Simulation summary

## bromine(I) chloride in P3$_{1}$
the Bethe-Salpeter equation (on r2SCAN's bands) results
E$_{b}$^BSE (lowest singlet exciton): 1.152 eV
E(first bright exciton) − E(S$_{1}$): 0.000 meV
first bright exciton's total oscillator strength: 0.28 per nm³
polarization-maximized oscillator strength of the lowest bright excitonic transition: 0.8 per nm³
singlet–triplet energy gap ΔE$_{ST}$: 652.5 meV

## Ca$_{2}$Pt$_{3}$ in Immm
DFT-r2SCAN results
ρ$_{ph}$(300 K) along the best-conducting direction (r2SCAN): 9.64 μΩ cm
r2SCAN electrical resistivity anisotropy ratio (max/min): 2.39
electrical resistivity due to phonon scattering at 77 K, calculated with Ziman's formula and the r2SCAN functional: 2.61 μΩ cm
phonon-limited temperature coefficient of resistivity α (r2SCAN, 300 K): 0.348 % per K
Drude relaxation time at room temperature: 26.7 fs
r2SCAN plasma frequency: 3.73 eV